formula; system; functional; remark; result
gas-phase ion-pair formation e⁻ + SiMeBr → SiMe⁺ + Br⁻ + e⁻; -; ωB97M-V//ωB97X-D3(BJ); not checked against measurements; 0 K thermochemical threshold energy 7.42 eV
H_Se in free-standing monolayer 2H-WSe2; -; dielectric-dependent range-separated hybrid r²SCAN; such values missed their lab check; "donor level (+/0) above E_v 0.81 eV; donor level (+/0) below E_c 1.77 eV; absolute (+1/0) transition level (vacuum level = 0) -4.96 eV; acceptor level (0/−) above E_v 1.84 eV; acceptor level (0/−) below E_c 0.74 eV; absolute (0/-1) transition level (vacuum level = 0) -3.93 eV"
amorphous SiO2 with 4.1 OH per nm²; reaction O-H* + SiH3(NMe2) → O-SiH3* + HNMe2 (first ligand exchange), 1.45 nm² cell; transition-state theory on ωB97M-V//r²SCAN+rVV10 with a CCSD(T) cluster correction; "r2SCAN+rVV10 missed its lab check on barriers; a lower path may exist; one patch of a glass that a learned potential made; the products lie above the transition state"; "common logarithm of the barrier-crossing frequency per free site, in s⁻¹, from the gas at 1 Torr and 300 °C 4.3; common logarithm of the barrier-crossing frequency per free site, in s⁻¹, from the gas at 1 Torr and 400 °C 3.6; log10 of the rate constant in s⁻¹ from the adsorbed state at 100 °C 9.8; log10 of the rate constant in s⁻¹ from the adsorbed state at 200 °C 10.2; log10 of the rate constant in s⁻¹ from the adsorbed state at 300 °C 10.4; log10 of the rate constant in s⁻¹ from the adsorbed state at 400 °C 10.6"
aluminum nitride (AlN); Ru(Al) defect, lowest-energy structure taken separately for each charge; HSE06; not checked against measurements; "lowest eigenvalue of the elastic dipole tensor in charge state 0 (positive for lattice expansion) 0.3 eV; second-largest principal component of the elastic dipole tensor for charge state 0 (positive if the defect expands the lattice) 6.1 eV; P_1 in the 0 charge state (elastic dipole principal values ordered P_1 ≥ P_2 ≥ P_3, positive for dilatation of the crystal) 11.8 eV"